Computed values

1. ordered La$_4$As$_{2.5}$P$_{0.5}$ in I$\bar{4}$: r2SCAN lattice parameter along the a axis 9.181 angstrom, lattice parameter c 9.212 angstrom
2. Hf2PbC in P63/mmc: EV93 density of states N(E) averaged over approximately E$_F$ ± 0.2 eV 0.372 states/eV per atom
3. Na2H4AlO4Cl in P4/nmm, neutral Al vacancy, 48-atom cell, from the pure elements: TM (remark: doubtful: it includes the strain energy of another functional's geometry) defect formation enthalpy ΔH$_f$ 8.45 eV
4. Mn$_5$Al$_8$ in R3m, Ge atom occupying an Al lattice site (GeAl) (next to 9 Al and 3 Mn), on 1 of 16 sublattice sites: PBEsol+DMFT maximum PM-phase persistent d-shell moment 0.809 Bohr magnetons, largest instantaneous d-electron local moment 2.115 Bohr magnetons
5. Tl2SeCl2Br4 in I4/m: PBEsol formation energy from the elements -0.65 eV atom⁻¹
6. Na$_2$TaVSe$_4$ in P$\bar{6}$m2: MACE-MPA-0 (machine-learned potential) (remark: without LO-TO splitting) highest Γ-point phonon frequency 259 cm^-1
7. Ag$_2$InSe$_2$S in Cc, Sn atom occupying an In lattice site (SnIn), on 1 of 6 sublattice sites: PBEsol substitution energy -0.01 eV
8. AgZnGa in P3m1, Ge atom occupying a Ga lattice site (GeGa), on 1 of 9 sublattice sites: r2SCAN (remark: doubtful) substitution energy 0.47 eV